First-principles data

Task: estimate the r2SCAN result for an In atom (with a share of the trapped electrons; neighbours O at 2.07, 2.15, 2.25 and 2.50 Å; nearest metal In at 2.86 Å; 2.55 Å from the defect) at interstitial H (charge -1; as a hydroxyl; nearest metals Zn at 2.5 Å, Zn at 2.5 Å, In at 2.6 Å, Ga at 2.7 Å and Ga at 2.9 Å) in amorphous InGaZnO4 of low density (5.53 g/cm³) (remark: not checked against measurements; a learned potential made the glass; metals trap two of the electrons, and in HSE06 such forms are almost never as stable as charge +1; without the cell's charged background, about 0.2 eV higher per unit of positive charge; with the core hole its sign may differ).
Answer: initial-state In 1s binding energy relative to the average for indium in the defect-free film 0.52 eV and initial-state ΔBE(In 1s) vs. the same atom without the defect 0.48 eV